Computed values

Calculations on Na2SrMnV2O8 (space group P21/c, monoclinic) with r2SCAN yield a cathode specific energy vs. Na metal of 353 Wh/kg.

Calculations on Fe2VO4 (vanadium ferrite) (space group Cmmm, orthorhombic) with r2SCAN+U yield a magnetization M of 0.14 μ_B/atom. When Fe2VO4 (spinel, Fd-3m) is measured, the saturation moment per atom is 0.109 μB (4.2 K).

Calculations on Cs2AuAlF6 (space group I4/mmm, tetragonal) with r2SCAN yield a magnetization M of 0.00 μ_B/atom.

With r2SCAN+D4, we obtain for As3PS3 (space group Pnma, orthorhombic) a density of 3.21 g/cm³ and an energy above the lowest-energy combination of other phases of 2 meV/atom.

Calculations on Mn2Fe7Pt3Si8 (space group P4/mmm, tetragonal) with PBE yield a max. atomic moment of 3.66 μ_B, a net magnetization of 0.00 T, an absolute spin polarisation at the Fermi level of 0.0 % and an energy by which FM order is favored over the best competing order of -280 meV per magnetic atom.

Calculations on BeMnO2 (space group Pna21, orthorhombic) with r2SCAN+U yield a ΔH_f of -2.46 eV per atom.

With a learned potential, harmonic, on a structure that the potential relaxed and DFT didn't, we obtain for LiAlGe (space group F-43m, cubic) a lowest zone-center optical phonon frequency (MLIP, imaginary shown as negative) of 302 cm⁻¹, a maximum phonon frequency at Γ from a machine-learned interatomic potential (no NAC) of 342 cm⁻¹, a lowest phonon frequency at cell-doubling wavevectors from a machine-learning potential (negative if imaginary) of 87 cm⁻¹, a largest imaginary phonon frequency from a machine-learning potential (given as negative, 0 if none) of 0 cm⁻¹, a phonon ω_max (MLIP) of 419 cm⁻¹ and an average vibrational frequency calculated with a machine-learned force field of 253 cm⁻¹.

Calculations on Cs2LiSbS4 (space group I-42m, tetragonal) with r2SCAN+rVV10 yield a magnetization M of 0.00 μ_B/atom.

With r2SCAN, we obtain for LiCaYF6 (space group P-6) a ΔH_f of -4.09 eV per atom.

Calculations on Rb2PtSe2 (space group Immm, orthorhombic) with DD-r2SCANH with spin-orbit coupling yield a smallest vertical gap relative to the band gap E_g, both from DD-r2SCANH of 0.54 eV.

With r2SCAN+U, we obtain for Cs3Fe4O8 (space group P-4) an atomic volume of 19.1 Å^3/atom.

Calculations on SrSm3C (space group Pm-3m) with PBEsol yield an E_g (PBEsol, f bands excluded, Hubbard-I valence) of 0.0 eV.

With r2SCAN, we obtain for SrTiF4 (space group I41/amd, tetragonal) a density of 4.31 g/cm³, an energy above the lowest-energy combination of other phases of 98 meV/atom and an atomization energy per atom of 5.34 eV per atom.

Calculations on MgBeF4 (space group I-4, tetragonal) with r2SCAN+rVV10 yield a density of 1.72 g/cm³, an energy above the lowest-energy combination of other phases of 144 meV/atom and an atomization energy per atom of 5.10 eV per atom.

Calculations on a (110)-oriented surface of Zr3Zn (space group Pm-3m, cubic) with r2SCAN yield a work function Φ of 3.75 eV.

With r2SCAN+U, we obtain for Mn4Fe6O12Se (space group I-43m) a density of 3.80 g/cm³ and an energy above the lowest-energy combination of other phases of 80 meV/atom.

Calculations on LaBiO2Te (space group Pnma) with r2SCAN+rVV10 yield a ΔH_f of -2.18 eV per atom.

With r2SCAN, we obtain for NaCo2InS4 (space group P-3m1, trigonal) a ΔH_f of -0.76 eV per atom.

Calculations on CdSiP2 (cadmium silicon phosphide) (space group I-42d, tetragonal) with r2SCAN+rVV10 yield a ΔH_f of -0.28 eV per atom. In the lab, it shows a formation enthalpy of -108.8 kJ/mol.

Calculations on BiTeI (bismuth telluroiodide) (space group C2/m, monoclinic) with r2SCAN+rVV10 yield an atomic volume of 37.3 Å^3/atom.

Calculations on Zr2Co3Be (space group R-3m, rhombohedral) with r2SCAN yield a density of 7.48 g/cm³, an atomization energy per atom of 5.11 eV per atom and a DOS at the Fermi level of 0.91 per eV per atom.

Calculations on In(OH)3 (indium hydroxide) (space group R3c, rhombohedral) with r2SCAN+rVV10 yield a density of 4.34 g/cm³, an energy above the lowest-energy combination of other phases of 43 meV/atom and an atomization energy per atom of 3.97 eV per atom. In experiments on In(OH)3 (dzhalindite, Im-3), the density is 4410 kg/m³.

With PBE, we obtain for Mn5SiB2 (space group I4/mcm) a ΔH_f of -0.40 eV per atom.

Calculations on Au3SeBr (space group R3m, rhombohedral) with r2SCAN+rVV10 yield a ΔH_f of 0.08 eV per atom.

With r2SCAN+U, we obtain for Co2CrVO8 (space group Cm) an atomic volume of 11.3 Å^3/atom.

Calculations on Mg4Ni6SiP (space group R-3m, rhombohedral) with PBEsol yield a ΔH_f of -0.51 eV per atom.

With r2SCAN, we obtain for Ba3Cd2O3S2 (space group R3m, rhombohedral) an O p character of the valence band edge of 81 %.

Calculations on Th2AsP2 (space group P4/nmm, tetragonal) with rev-vdW-DF2 yield an atomic volume of 23.9 Å^3/atom.

Calculations on VF4 (vanadium tetrafluoride) (space group P21/c, monoclinic) with r2SCAN+rVV10 yield a ΔH_f of -3.13 eV per atom. Experiment gives VF4 (P21/c) a formation enthalpy of -335.4 kcal/mol (298 K).

Calculations on K2OsBr6 (potassium hexabromoosmate) (space group Fm-3m, cubic) with PBE yield a ΔH_f of -0.89 eV per atom.

With r2SCAN, we obtain for melilite-type Ca2ZnGe2O7 a magnetization M of 0.00 μ_B/atom.

Calculations on Ta4WB4 (space group Immm, orthorhombic) with PBE yield a density of 14.73 g/cm³, an energy above the lowest-energy combination of other phases of 19 meV/atom, an atomization energy per atom of 8.05 eV per atom and a DOS at the Fermi level of 0.24 per eV per atom.